DFT results

α-quartz SiO₂, complex of an aluminum atom occupying a silicon lattice site and hydrogen in an interstitial position, energetically preferred configuration in each charge state | DD-r²SCAN (remark: not checked against measurements) | relaxation volume at charge +1, Fermi level at the top of the valence band 8.9 Å³ | Ω_rel for q = +1 with E_F at the conduction-band minimum 29.6 Å³
MgO, complex of an aluminum atom occupying a magnesium lattice site and a missing magnesium atom, energetically preferred configuration in each charge state | r2SCAN (remark: not checked against measurements) | relaxation volume at charge -1, Fermi level at the top of the valence band -2.4 Å³ | Ω_rel for q = -1 with E_F at the conduction-band minimum -12.2 Å³ | lower bound over defect orientations of the formation energy change per unit tensile biaxial strain in the (001) plane, charge -1, Fermi level at VBM 30 meV/% | largest (most positive) strain derivative of the formation energy among defect orientations, (001) biaxial tension, charge state -1, Fermi level at the valence band maximum 45 meV/% | lowest slope of formation energy vs. tensile strain among defect orientations, uniaxial stress along [110], charge -1, Fermi level at the valence band maximum 7 meV/% | max ∂E_form/∂ε for [110] uniaxial stress, tension positive, maximum taken over orientations, charge state q = -1, ε_F = VBM 36 meV/%
β-Ga₂O₃, complex of a beryllium atom occupying a gallium lattice site and hydrogen in an interstitial position, energetically preferred configuration in each charge state | HSE06 (remark: not checked against measurements) | relaxation volume at charge +1, Fermi level at the top of the valence band -4.2 Å³ | Ω_rel for q = +1 with E_F at the conduction-band minimum 3.2 Å³
β-Si₃N₄, complex of a titanium atom occupying a silicon lattice site and hydrogen in an interstitial position, energetically preferred configuration in each charge state | HSE06 (remark: not checked against measurements) | relaxation volume at charge +1, Fermi level at the top of the valence band 8.8 Å³ | Ω_rel for q = +1 with E_F at the conduction-band minimum 11.0 Å³ | dE_f/dε_∥ ((001) biaxial strain, tension positive, charge state +1, E_F = E_VBM) -207 meV/% | lowest slope of formation energy vs. tensile strain among defect orientations, uniaxial stress along [100], charge +1, Fermi level at the valence band maximum -86 meV/% | max ∂E_form/∂ε for [100] uniaxial stress, tension positive, maximum taken over orientations, charge state q = +1, ε_F = VBM -44 meV/%
ZnSe, complex of a chlorine atom occupying a selenium lattice site and a nitrogen atom occupying a selenium lattice site, energetically preferred configuration in each charge state | HSE06 (remark: not checked against measurements) | relaxation volume in charge state 0 -24.4 Å³ | lower bound over defect orientations of the formation energy change per unit tensile biaxial strain in the (001) plane, defect charge 0 62 meV/% | (dE_f/dε_∥)_max over orientations, (001) biaxial strain, tension positive, q = 0 89 meV/% | strain derivative of the defect formation energy for uniaxial stress along [110] (tensile strain positive), charge state 0, minimum over defect orientations 14 meV/% | dE_f/dε for uniaxial stress ∥ [110] (ε > 0 in tension, q = 0, max. over orientations) 52 meV/%
GaAs, complex of a silicon atom occupying a gallium lattice site and hydrogen in an interstitial position, energetically preferred configuration in each charge state | r2SCAN (remark: the pair may not be bound) | relaxation volume at charge +2, Fermi level at the top of the valence band 12.7 Å³ | Ω_rel for q = +2 with E_F at the conduction-band minimum 48.1 Å³ | lower bound over defect orientations of the formation energy change per unit tensile biaxial strain in the (001) plane, charge +2, Fermi level at VBM -79 meV/% | largest (most positive) strain derivative of the formation energy among defect orientations, (001) biaxial tension, charge state +2, Fermi level at the valence band maximum -59 meV/% | lowest slope of formation energy vs. tensile strain among defect orientations, uniaxial stress along [110], charge +2, Fermi level at the valence band maximum -57 meV/% | max ∂E_form/∂ε for [110] uniaxial stress, tension positive, maximum taken over orientations, charge state q = +2, ε_F = VBM -19 meV/%
ZnTe, complex of a phosphorus atom occupying a tellurium lattice site and hydrogen in an interstitial position, energetically preferred configuration in each charge state | r2SCAN (remark: the pair may not be bound; not checked against measurements) | relaxation volume at charge -2, Fermi level at the top of the valence band -13.6 Å³ | Ω_rel for q = -2 with E_F at the conduction-band minimum -46.0 Å³ | lower bound over defect orientations of the formation energy change per unit tensile biaxial strain in the (001) plane, charge -2, Fermi level at VBM 22 meV/% | largest (most positive) strain derivative of the formation energy among defect orientations, (001) biaxial tension, charge state -2, Fermi level at the valence band maximum 52 meV/% | lowest slope of formation energy vs. tensile strain among defect orientations, uniaxial stress along [110], charge -2, Fermi level at the valence band maximum 7 meV/% | max ∂E_form/∂ε for [110] uniaxial stress, tension positive, maximum taken over orientations, charge state q = -2, ε_F = VBM 32 meV/%
monoclinic ZrO₂ in P2₁/c, monoclinic, complex of a germanium atom occupying a zirconium lattice site and a titanium atom occupying a zirconium lattice site, energetically preferred configuration in each charge state | DD-r²SCAN (remark: not checked against measurements) | relaxation volume at charge -2, Fermi level at the top of the valence band 7.0 Å³ | Ω_rel for q = -2 with E_F at the conduction-band minimum 6.4 Å³ | dE_f/dε_∥ ((001) biaxial strain, tension positive, charge state -2, E_F = E_VBM) -54 meV/% | strain coefficient of the formation energy for uniaxial stress along [100], tension positive, charge state q = -2, E_F = VBM -125 meV/%